Compound & System & Functional & Remark & Unrelaxed binding energy of Br (cost of removal as a neutral atom, all atoms fixed) [eV] \\
\hline
hydroxylated α-Al2O3(0001), with 15.3 bridging OH per nm², then modified (OH replaced by Br: 0.7 per nm²) & recoil ejection of Br from the surface, kick along the outward normal to the Br atom, which has 1 Br-Al bond to the surface and is outermost, 1.37 nm² cell at 0 K & HSE06 on r²SCAN geometries & not checked against measurements & 4.69 \\